Relaxed structures from a DFT study of the etch step CH3Cl(g) → CH3 (on 1 O) + Cl (on 1 Ge) (CH3Cl breaking its C-Cl bond) on bare rutile GeO2(110)

They can include metastable forms, forms that only their symmetry keeps from distorting, and reference structures, such as a clean host or a free molecule. Many lattices were held, and may come from another functional. Learned potentials proposed many of the starting structures, and made any amorphous part.

A slab (1 C, 1 Cl, 48 Ge, 3 H and 96 O atoms), relaxed in r2SCAN+rVV10 with the first 72 atoms held:
149
Lattice="10.6193 0 0 3.3333 10.0826 0 0 0 27.5" pbc="T T F"
O 6.471 0.84 6
O 8.796 2.521 6
O 11.121 4.201 6
O 2.828 5.881 6
O 5.153 7.562 6
O 7.478 9.242 6
Ge 5.308 0 7.066
Ge 7.633 1.681 7.066
Ge 9.959 3.361 7.066
Ge 12.284 5.041 7.066
Ge 3.99 6.722 7.066
Ge 6.316 8.402 7.066
O 8.778 0.096 7.162
O 4.163 1.584 7.163
O 11.103 1.776 7.162
O 6.489 3.264 7.163
O 2.809 3.457 7.162
O 8.814 4.944 7.163
O 5.135 5.137 7.162
O 11.139 6.625 7.163
O 7.46 6.818 7.162
O 2.846 8.305 7.163
O 9.786 8.498 7.162
O 5.171 9.986 7.163
Ge 10.618 0 7.459
Ge 2.324 1.68 7.459
Ge 4.649 3.361 7.459
Ge 6.975 5.041 7.459
Ge 9.3 6.722 7.459
Ge 11.626 8.402 7.459
O 6.47 0.84 8.44
O 8.796 2.52 8.44
O 11.121 4.2 8.44
O 2.827 5.881 8.44
O 5.153 7.561 8.44
O 7.478 9.242 8.44
O 10.617 0 9.256
O 2.323 1.68 9.256
O 4.649 3.361 9.256
O 6.974 5.041 9.256
O 9.299 6.722 9.256
O 11.625 8.402 9.256
Ge 6.47 0.84 10.282
Ge 8.795 2.52 10.282
Ge 11.121 4.2 10.282
Ge 2.827 5.881 10.282
Ge 5.152 7.561 10.282
Ge 7.478 9.242 10.282
O 8.347 0.692 10.391
O 4.593 0.988 10.39
O 10.672 2.372 10.391
O 6.918 2.668 10.39
O 2.378 4.053 10.391
O 9.244 4.349 10.39
O 4.704 5.733 10.391
O 11.569 6.029 10.39
O 7.029 7.413 10.391
O 3.275 7.71 10.39
O 9.355 9.094 10.391
O 5.601 9.39 10.39
Ge 1.161 0.84 10.512
Ge 3.486 2.52 10.512
Ge 5.811 4.201 10.512
Ge 8.137 5.881 10.512
Ge 10.462 7.562 10.512
Ge 12.788 9.242 10.512
O 10.617 -0.001 11.677
O 2.323 1.68 11.677
O 4.649 3.36 11.677
O 6.974 5.041 11.677
O 9.3 6.721 11.677
O 11.625 8.402 11.677
O 2.825 5.884 12.248
O 7.475 9.244 12.247
O 6.477 0.849 12.251
O 8.794 2.524 12.265
O 11.11 4.198 12.253
O 5.15 7.564 12.251
Ge 5.31 0.004 13.401
Ge 7.641 1.691 13.443
Ge 9.947 3.356 13.447
Ge 12.278 5.04 13.405
Ge 3.988 6.723 13.416
Ge 6.314 8.404 13.415
O 8.741 0.147 13.541
O 4.199 1.535 13.539
O 11.067 1.827 13.542
O 6.521 3.218 13.55
O 2.77 3.511 13.532
O 8.847 4.898 13.55
O 5.094 5.193 13.535
O 11.175 6.577 13.54
O 7.421 6.874 13.535
O 2.881 8.254 13.541
O 9.747 8.551 13.533
O 5.207 9.935 13.541
Ge 10.615 0.002 13.642
Ge 2.322 1.683 13.643
Ge 4.645 3.364 13.645
Ge 6.972 5.044 13.648
Ge 9.298 6.724 13.645
Ge 11.623 8.404 13.642
O 6.462 0.829 14.662
O 8.796 2.519 14.722
O 11.13 4.212 14.669
O 2.826 5.882 14.673
O 5.152 7.562 14.676
O 7.478 9.243 14.67
O 2.328 1.683 15.49
O 4.628 3.378 15.492
O 6.96 5.065 15.492
O 9.294 6.74 15.494
O 11.622 8.401 15.492
O 3.332 10.078 15.488
Ge 6.456 0.845 16.45
Ge 11.123 4.21 16.46
Ge 2.827 5.887 16.468
Ge 5.15 7.567 16.47
Ge 7.471 9.246 16.465
Ge 8.79 2.525 16.588
O 10.658 2.437 16.733
O 6.919 2.618 16.702
O 9.294 4.327 16.739
O 8.286 0.729 16.759
Ge 1.161 0.857 16.847
O 4.621 0.94 16.766
O 2.341 4.115 16.781
O 4.664 5.794 16.788
O 11.608 5.99 16.774
O 6.987 7.472 16.786
O 3.309 7.666 16.773
O 9.31 9.152 16.776
Ge 12.783 9.247 16.839
O 5.632 9.345 16.77
Ge 3.484 2.529 16.868
Ge 5.81 4.2 16.857
Ge 8.139 5.888 16.857
Ge 10.458 7.569 16.868
O 10.608 0.017 17.922
O 2.322 1.682 17.939
O 4.651 3.364 17.943
O 6.987 5.028 17.932
O 9.295 6.73 17.944
O 11.625 8.417 17.941
Cl 8.706 2.702 19.191
H 8.171 0.389 19.392
H 9.797 0.769 20.018
C 8.76 1.083 19.987
H 8.326 1.239 20.971

A slab (1 C, 1 Cl, 48 Ge, 3 H and 96 O atoms), relaxed in r2SCAN+rVV10 with the first 72 atoms held:
149
Lattice="10.6193 0 0 3.3333 10.0826 0 0 0 27.5" pbc="T T F"
O 6.471 0.84 6
O 8.796 2.521 6
O 11.121 4.201 6
O 2.828 5.881 6
O 5.153 7.562 6
O 7.478 9.242 6
Ge 5.308 0 7.066
Ge 7.633 1.681 7.066
Ge 9.959 3.361 7.066
Ge 12.284 5.041 7.066
Ge 3.99 6.722 7.066
Ge 6.316 8.402 7.066
O 8.778 0.096 7.162
O 4.163 1.584 7.163
O 11.103 1.776 7.162
O 6.489 3.264 7.163
O 2.809 3.457 7.162
O 8.814 4.944 7.163
O 5.135 5.137 7.162
O 11.139 6.625 7.163
O 7.46 6.818 7.162
O 2.846 8.305 7.163
O 9.786 8.498 7.162
O 5.171 9.986 7.163
Ge 10.618 0 7.459
Ge 2.324 1.68 7.459
Ge 4.649 3.361 7.459
Ge 6.975 5.041 7.459
Ge 9.3 6.722 7.459
Ge 11.626 8.402 7.459
O 6.47 0.84 8.44
O 8.796 2.52 8.44
O 11.121 4.2 8.44
O 2.827 5.881 8.44
O 5.153 7.561 8.44
O 7.478 9.242 8.44
O 10.617 0 9.256
O 2.323 1.68 9.256
O 4.649 3.361 9.256
O 6.974 5.041 9.256
O 9.299 6.722 9.256
O 11.625 8.402 9.256
Ge 6.47 0.84 10.282
Ge 8.795 2.52 10.282
Ge 11.121 4.2 10.282
Ge 2.827 5.881 10.282
Ge 5.152 7.561 10.282
Ge 7.478 9.242 10.282
O 8.347 0.692 10.391
O 4.593 0.988 10.39
O 10.672 2.372 10.391
O 6.918 2.668 10.39
O 2.378 4.053 10.391
O 9.244 4.349 10.39
O 4.704 5.733 10.391
O 11.569 6.029 10.39
O 7.029 7.413 10.391
O 3.275 7.71 10.39
O 9.355 9.094 10.391
O 5.601 9.39 10.39
Ge 1.161 0.84 10.512
Ge 3.486 2.52 10.512
Ge 5.811 4.201 10.512
Ge 8.137 5.881 10.512
Ge 10.462 7.562 10.512
Ge 12.788 9.242 10.512
O 10.617 -0.001 11.677
O 2.323 1.68 11.677
O 4.649 3.36 11.677
O 6.974 5.041 11.677
O 9.3 6.721 11.677
O 11.625 8.402 11.677
O 2.823 5.886 12.245
O 5.151 7.564 12.25
O 7.474 9.247 12.245
O 6.496 0.851 12.257
O 8.797 2.518 12.272
O 11.102 4.18 12.257
Ge 5.319 0.008 13.392
Ge 12.272 5.032 13.392
Ge 3.99 6.716 13.414
Ge 6.32 8.4 13.414
O 4.201 1.535 13.524
Ge 7.658 1.704 13.486
Ge 9.928 3.344 13.487
O 2.775 3.509 13.528
O 5.093 5.192 13.536
O 11.174 6.573 13.524
O 7.421 6.874 13.536
O 2.888 8.256 13.546
O 9.747 8.547 13.528
O 5.204 9.929 13.546
Ge 10.616 0.001 13.635
O 8.752 0.136 13.562
Ge 2.33 1.682 13.613
O 11.073 1.813 13.562
O 6.516 3.222 13.552
Ge 4.649 3.362 13.646
O 8.845 4.904 13.552
Ge 9.298 6.722 13.646
Ge 11.621 8.396 13.612
Ge 6.974 5.041 13.652
O 6.45 0.824 14.66
O 11.142 4.215 14.66
O 2.824 5.885 14.668
O 5.152 7.562 14.673
O 7.476 9.246 14.669
O 8.795 2.521 14.755
O 2.366 1.674 15.46
O 4.632 3.372 15.497
O 6.954 5.068 15.496
O 9.294 6.741 15.497
O 11.617 8.358 15.46
O 3.345 10.062 15.531
Ge 6.468 0.832 16.448
Ge 11.129 4.201 16.448
Ge 2.828 5.882 16.464
Ge 5.158 7.554 16.461
Ge 7.476 9.241 16.464
O 8.296 0.681 16.671
Ge 1.214 0.901 16.738
O 10.698 2.417 16.672
O 6.909 2.591 16.697
O 9.321 4.333 16.699
Ge 12.714 9.21 16.737
O 4.624 0.929 16.776
Ge 8.797 2.518 16.818
O 2.349 4.105 16.77
O 4.658 5.794 16.79
O 11.616 5.982 16.776
O 6.985 7.476 16.791
O 3.311 7.682 16.778
O 9.314 9.138 16.77
O 5.616 9.348 16.777
Ge 3.51 2.535 16.878
Ge 5.827 4.179 16.862
Ge 8.153 5.859 16.862
Ge 10.441 7.544 16.876
O 10.591 0.037 17.902
O 2.323 1.666 17.919
O 6.986 5.024 17.93
O 11.639 8.398 17.918
O 4.652 3.374 17.956
O 9.287 6.723 17.955
Cl 8.819 2.48 19.007
C 3.539 9.802 19.289
H 4.32 9.041 19.367
H 13.221 9.431 19.702
H 0.514 0.633 19.794

A slab (1 C, 1 Cl, 48 Ge, 3 H and 96 O atoms), relaxed in r2SCAN+rVV10 with the first 72 atoms held:
149
Lattice="10.6193 0 0 3.3333 10.0826 0 0 0 27.5" pbc="T T F"
O 6.471 0.84 6
O 8.796 2.521 6
O 11.121 4.201 6
O 2.828 5.881 6
O 5.153 7.562 6
O 7.478 9.242 6
Ge 5.308 0 7.066
Ge 7.633 1.681 7.066
Ge 9.959 3.361 7.066
Ge 12.284 5.041 7.066
Ge 3.99 6.722 7.066
Ge 6.316 8.402 7.066
O 8.778 0.096 7.162
O 4.163 1.584 7.163
O 11.103 1.776 7.162
O 6.489 3.264 7.163
O 2.809 3.457 7.162
O 8.814 4.944 7.163
O 5.135 5.137 7.162
O 11.139 6.625 7.163
O 7.46 6.818 7.162
O 2.846 8.305 7.163
O 9.786 8.498 7.162
O 5.171 9.986 7.163
Ge 10.618 0 7.459
Ge 2.324 1.68 7.459
Ge 4.649 3.361 7.459
Ge 6.975 5.041 7.459
Ge 9.3 6.722 7.459
Ge 11.626 8.402 7.459
O 6.47 0.84 8.44
O 8.796 2.52 8.44
O 11.121 4.2 8.44
O 2.827 5.881 8.44
O 5.153 7.561 8.44
O 7.478 9.242 8.44
O 10.617 0 9.256
O 2.323 1.68 9.256
O 4.649 3.361 9.256
O 6.974 5.041 9.256
O 9.299 6.722 9.256
O 11.625 8.402 9.256
Ge 6.47 0.84 10.282
Ge 8.795 2.52 10.282
Ge 11.121 4.2 10.282
Ge 2.827 5.881 10.282
Ge 5.152 7.561 10.282
Ge 7.478 9.242 10.282
O 8.347 0.692 10.391
O 4.593 0.988 10.39
O 10.672 2.372 10.391
O 6.918 2.668 10.39
O 2.378 4.053 10.391
O 9.244 4.349 10.39
O 4.704 5.733 10.391
O 11.569 6.029 10.39
O 7.029 7.413 10.391
O 3.275 7.71 10.39
O 9.355 9.094 10.391
O 5.601 9.39 10.39
Ge 1.161 0.84 10.512
Ge 3.486 2.52 10.512
Ge 5.811 4.201 10.512
Ge 8.137 5.881 10.512
Ge 10.462 7.562 10.512
Ge 12.788 9.242 10.512
O 10.617 -0.001 11.677
O 2.323 1.68 11.677
O 4.649 3.36 11.677
O 6.974 5.041 11.677
O 9.3 6.721 11.677
O 11.625 8.402 11.677
O 6.479 0.847 12.247
O 2.827 5.882 12.245
O 5.152 7.562 12.249
O 7.476 9.241 12.244
O 8.796 2.521 12.263
O 11.112 4.194 12.251
Ge 5.31 0.002 13.396
Ge 7.644 1.688 13.44
Ge 9.949 3.354 13.444
Ge 12.28 5.038 13.402
Ge 3.989 6.722 13.414
Ge 6.315 8.402 13.414
O 8.742 0.145 13.543
O 4.199 1.533 13.533
O 11.068 1.825 13.543
O 6.523 3.215 13.544
O 2.772 3.508 13.533
O 8.849 4.896 13.543
O 5.096 5.19 13.534
O 11.176 6.574 13.533
O 7.422 6.871 13.534
O 2.883 8.252 13.535
O 9.748 8.55 13.532
O 5.209 9.933 13.535
Ge 10.617 0 13.645
Ge 2.324 1.68 13.644
Ge 4.647 3.361 13.641
Ge 6.974 5.041 13.645
Ge 9.299 6.723 13.644
Ge 11.625 8.401 13.642
O 6.459 0.831 14.655
O 8.797 2.521 14.72
O 11.132 4.209 14.664
O 2.827 5.881 14.669
O 5.152 7.561 14.675
O 7.478 9.242 14.668
O 2.332 1.676 15.491
O 4.637 3.368 15.49
O 6.966 5.053 15.489
O 9.297 6.733 15.491
O 11.627 8.389 15.49
O 3.339 10.072 15.49
Ge 6.462 0.835 16.44
Ge 11.129 4.207 16.454
Ge 2.83 5.884 16.464
Ge 5.152 7.562 16.47
Ge 7.473 9.24 16.463
Ge 8.794 2.52 16.585
O 8.291 0.719 16.72
O 10.664 2.435 16.734
O 6.926 2.607 16.72
O 9.3 4.322 16.735
O 4.626 0.933 16.766
O 2.348 4.109 16.772
Ge 5.811 4.197 16.845
O 4.667 5.785 16.775
O 11.612 5.983 16.772
O 6.991 7.464 16.775
O 3.312 7.659 16.776
O 9.313 9.144 16.767
Ge 12.784 9.244 16.846
O 5.635 9.339 16.776
Ge 1.158 0.849 16.861
Ge 3.485 2.52 16.862
Ge 8.144 5.878 16.86
Ge 10.461 7.563 16.863
O 10.601 0.014 17.93
O 2.327 1.678 17.942
O 4.659 3.352 17.939
O 6.98 5.024 17.928
O 9.298 6.727 17.942
O 11.619 8.417 17.94
Cl 8.825 2.548 19.159
H 7.628 0.512 19.299
H 6.534 1.982 19.31
C 7.448 1.517 19.681
H 7.471 1.527 20.768
